First-principles data

## ordered In₀.₆Al₀.₄P₀.₄Sb₀.₆ in R3m, rhombohedral, -1.5% biaxial strain parallel to (0001)
GAM results
total energy per atom referenced to zero strain: 4.622 meV/atom
direction-averaged in-plane stress σ_ip (positive for tension): -1.611 GPa

## YMnSi in P4/nmm
mBEEF results
D(E) averaged from about 0.2 eV below to about 0.2 eV above E_F: 0.462 states/eV per atom
spin polarization near E_F: -70.93 %
largest local magnetic moment (spin contribution): 2.553 Bohr magnetons

## Mn₄Pd₃Cu in P4/mmm, tetragonal
PET-OMat-S (machine-learned potential) results
remark: not the ground state
ΔE_f: -0.11 eV atom⁻¹

## ordered In₀.₂₅Ga₀.₇₅P₀.₅As₀.₅ in P3m1, trigonal, at p = 1 GPa
PET-OMAD-S (machine-learned potential) results
remark: without LO-TO splitting
top zone-centre optical mode: 361 cm-1

## Al₂BAs₃ in P3m1, trigonal
r2SCAN meta-GGA results
min. optical phonon freq. at Γ (imag. as negative): 70.29 cm-1
average κ_L at room temperature: 34.74 W m⁻¹ K⁻¹
in-plane (⊥ c) lattice thermal conductivity at room temperature: 36.76 W m⁻¹ K⁻¹
lattice thermal conductivity κ_L along c at room temperature: 30.69 W m⁻¹ K⁻¹
κ_l,avg (300 K, no isotope scattering): 34.91 W m⁻¹ K⁻¹

## CaNiZnSi₂ in I-4m2, tetragonal
DFT (PBEsol) results
ΔE_f: -0.51 eV atom⁻¹

## BaPtF in R-3m, rhombohedral
OFR2 results
remark: doubtful: it includes the strain energy of another functional's geometry
ΔE_f: -2.28 eV atom⁻¹

## MnIr in Pmma, orthorhombic
DFT (PBEsol) results
lattice constant a: 4.150 Å
unit-cell edge length b: 2.657 Å
cell parameter along the c axis: 4.509 Å
density ρ: 16.51 g/cc
average nearest-neighbor distance ⟨d_NN⟩: 2.555 Å

## ordered Mg₀.₂Cd₀.₂Zn₀.₆Se in R3m, rhombohedral
HISS+SOC results
calculated min. direct gap: 2.379 eV

## ordered Rb₀.₅K₀.₅ZnAs in P-3m1, trigonal
DFT (PBEsol) results
m_e*: 0.04 m_e

## SrAl₂O₄ in Pnma, orthorhombic
DFT (PBEsol) results
static ε_r: 12.6

## ordered CdSiP₁.₅Sb₀.₅ in C2, monoclinic
evGW0@r2SCAN results
calculated band-gap energy: 1.45 eV